Within BEEF-vdW on rev-vdW-DF2 geometries, an ordered monolayer of the sulfonic acid C8H18O3S (R-SO3H → RSO3* + H*, R = octyl, H* on a surface anion) on bare (10-10)-oriented AlN surface (molecules packed at 4.32 per nm², 2 to a cell) (remark: this kind of calculation missed its lab check; such changes were mostly too negative) is found to have a ΔWF upon coating (vacuum-level offset, band bending not included) of -0.53 eV.
Within r²SCAN+rVV10 on rev-vdW-DF2 geometries, an ordered monolayer of the thiol C11H22S (R-SH → RS* + ½ H2, R = undec-10-enyl) on Ir(111) (clean surface) (molecules packed at 4.49 per nm², 2 to a cell) (remark: this kind of calculation missed its lab check; such changes were mostly too negative) is found to have a change in work function after coating (Δφ) of -1.76 eV.
An ordered monolayer of the thiol C10H5F17S (R-SH → RS* + ½ H2, R = 1H,1H,2H,2H-perfluorodecyl) on Pt(111) (clean surface) (molecules packed at 3.75 per nm², 1 to a cell) was studied in rev-vdW-DF2 (remark: this kind of calculation missed its lab check; such changes were mostly too negative), where its change in work function after coating (Δφ) equals -0.47 eV.
Within rev-vdW-DF2, an ordered monolayer of the thiol C8H18S (R-SH → RS* + ½ H2, R = octyl) on bare Pd(111) (5.09 molecules per nm², 1 per cell) (remark: this kind of calculation missed its lab check; r2SCAN+rVV10's magnetism here may be an artefact; such changes were mostly too negative) is found to have a change in work function after coating (Δφ) of -1.98 eV.
Within rev-vdW-DF2, an ordered monolayer of the alcohol C10H5F17O (R-OH → RO* + ½ H2, R = 1H,1H,2H,2H-perfluorodecyl) on W(110) (clean surface) (molecules packed at 2.83 per nm², 1 to a cell) (remark: this kind of calculation missed its lab check; such changes were mostly too negative) is found to have a change in work function after coating (Δφ) of -0.77 eV.
An ordered monolayer of the amine C6H7N (R-NH2 → RNH2*, R = phenyl) on bare Ni(111) (3.85 molecules per nm², 2 per cell) was studied in r²SCAN+rVV10 on rev-vdW-DF2 geometries (remark: this kind of calculation missed its lab check; such changes were mostly too negative), where its change in work function after coating (Δφ) equals -2.14 eV.
An ordered monolayer of the thiol C4H10S (R-SH → RS* + ½ H2, R = butyl) on bare β-Mo2N(001) (molecules packed at 5.54 per nm², 1 to a cell) was studied in rev-vdW-DF2 (remark: this kind of calculation missed its lab check; r2SCAN+rVV10's magnetism here may be an artefact; such changes were mostly too negative), where its change in work function after coating (Δφ) equals -1.40 eV.
Within r²SCAN+rVV10 on rev-vdW-DF2 geometries, an ordered monolayer of the carboxylic acid C12H25NO2 (R-COOH → RCOO* + ½ H2, R = 11-aminoundecyl) on bare (100)-oriented TiN surface (molecules packed at 3.2 per nm², 2 to a cell) (remark: this kind of calculation missed its lab check; such changes were mostly too negative) is found to have a change in work function after coating (Δφ) of 0.41 eV.
Within rev-vdW-DF2, an ordered monolayer of the amine C8H19N (R-NH2 → RNH2*, R = octyl) on bare CoSi2(111), ending in a Si-Co-Si trilayer (molecules packed at 4.1 per nm², 2 to a cell) (remark: this kind of calculation missed its lab check; such changes were mostly too negative; not every molecule is bonded to the surface) is found to have a change in work function after coating (Δφ) of -2.41 eV.
An ordered monolayer of the silanetriol C10H7F17O3Si (O-H* + R-Si(OH)3 → O-Si(OH)2R* + H2O, R = 1H,1H,2H,2H-perfluorodecyl) on OH-saturated 4H-SiC(0001), each outermost Si carrying one OH (molecules packed at 2.44 per nm², 1 to a cell) was studied in r²SCAN+rVV10 on rev-vdW-DF2 geometries (remark: this kind of calculation missed its lab check; on the hexagonally stacked one of this polytype's two terraces; such changes were mostly too negative; the silanes aren't cross-linked; the uncoated slab has two close forms, which differ in work function), where its ΔWF upon coating (vacuum-level offset, band bending not included) equals 0.33 eV.
Within rev-vdW-DF2, an ordered monolayer of the amine C10H6F17N (R-NH2 → RNH2*, R = 1H,1H,2H,2H-perfluorodecyl) on bare ZnO(10-10) in the wurtzite structure (molecules packed at 2.39 per nm², 2 to a cell) (remark: this kind of calculation missed its lab check; such changes were mostly too negative) is found to have a ΔWF upon coating (vacuum-level offset, band bending not included) of -1.17 eV.
Within optB88-vdW on rev-vdW-DF2 geometries, an ordered monolayer of the thiol C11H24OS (R-SH → RS* + H*, R = 11-hydroxyundecyl, H* on a surface anion) on bare (10-10)-oriented GaN surface (molecules packed at 4.06 per nm², 2 to a cell) (remark: this kind of calculation missed its lab check; such changes were mostly too negative) is found to have a ΔWF upon coating (vacuum-level offset, band bending not included) of -0.98 eV.
An ordered monolayer of the phosphonic acid C11H26NO3P (R-PO(OH)2 → RPO3H* + ½ H2, R = 11-aminoundecyl) on bare Rh(111) (4.6 molecules per nm², 2 per cell) was studied in optB88-vdW on rev-vdW-DF2 geometries (remark: this kind of calculation missed its lab check; such changes were mostly too negative; noisy by about 0.05 eV), where its change in work function after coating (Δφ) equals -1.58 eV.
An ordered monolayer of the phosphonic acid C18H39O3P (R-PO(OH)2 → RPO3H* + ½ H2, R = octadecyl) on bare θ-TaN(0001), ending in Ta (3.36 molecules per nm², 1 per cell) was studied in BEEF-vdW on rev-vdW-DF2 geometries (remark: this kind of calculation missed its lab check; such changes were mostly too negative; a packing that reacted further is lower, so the layer may not last), where its change in work function after coating (Δφ) equals -2.93 eV.
An ordered monolayer of the phosphonic acid C12H11O3P (R-PO(OH)2 → RPO3H* + ½ H2, R = biphenyl-4-yl) on Al(111) (clean surface) (molecules packed at 4.84 per nm², 2 to a cell) was studied in BEEF-vdW on rev-vdW-DF2 geometries (remark: this kind of calculation missed its lab check; such changes were mostly too negative; a thicker slab binds a little more weakly), where its change in work function after coating (Δφ) equals -2.08 eV.
An ordered monolayer of the phosphonic acid C18H39O3P (R-PO(OH)2 → RPO3H* + ½ H2, R = octadecyl) on Nb(110) (clean surface) (molecules packed at 3.72 per nm², 2 to a cell) was studied in r²SCAN+rVV10 on rev-vdW-DF2 geometries (remark: this kind of calculation missed its lab check; such changes were mostly too negative), where its change in work function after coating (Δφ) equals -2.16 eV.